Calculated properties

Crystal	Symmetry	Case	Theory	Remark	Result
Ag7Cu2	P-3m1	-	DFT (PBEsol)	-	volume 15.6 Å³/atom
HfRh4Zn2Al	P4/mmm, No. 123	silver atom occupying a rhodium lattice site, site fraction 1/16	DFT (PBEsol)	-	density of states within about 0.4 eV of the Fermi level 0.213 states/eV per atom
KLi2Sb	Pmmn	-	r²SCAN+rVV10	-	mean electron effective mass 0.30 m_e
ScHCl	R-3m, No. 166	lutetium atom occupying a scandium lattice site, site fraction 1/8	SG4	-	density of states within about 0.4 eV of the Fermi level 0.238 states/eV per atom
Sc4Ir2Pt	R-3m, No. 166	neutral vacancy on the scandium sublattice (13-fold site), supercell size: 28 atoms	mTASK	-	density of states within about 0.4 eV of the Fermi level 0.484 states/eV per atom
Rb2AgCrCl6	R-3, No. 148	bromine atom occupying a chlorine lattice site, site fraction 1/18	PBEsol+DMFT	-	largest lasting moment of a d shell in the paramagnet 3.146 μB; largest instantaneous moment of a d shell 3.308 μB
ZnSnBi2	I-42d, No. 122	-	r²SCAN+SOC	doubtful: it includes the strain energy of another functional's geometry	formation energy 0.06 eV/atom
Mg2Ir3Zn6	C2/m, No. 12	neutral vacancy on the iridium sublattice (next to 2 Mg and 10 Zn), supercell size: 33 atoms	DFT (r2SCAN)	-	density of states within about 0.4 eV of the Fermi level 0.369 states/eV per atom